Simulation summary

With r2SCAN, calibrated, we obtain for BaSb3 in C2/m an isomer shift δ(¹²¹Sb) of -1.31 mm/s.